Crystal; System; Functional; Vacuum-level shift ΔE_vac from the unmodified surface, with the slab-interior potential as reference [eV]
hydroxylated monoclinic HfO₂ (1̄11) slab, 2.3 terminal OH and 2.3 bridging OH per nm², 1.5 OH per nm² replaced by Cl; 1.31 nm² cell; RPBE//r²SCAN+rVV10; 0.11